formula & symmetry & functional & ρ$_{calc}$ [g/cm^3] & energy relative to competing phases [meV atom⁻¹] & cohesive energy E$_c$ [eV atom⁻¹] \\
\hline
Rb$_2$AuBi & Cmcm & r2SCAN+rVV10 & 6.28 & -28 & 2.49 \\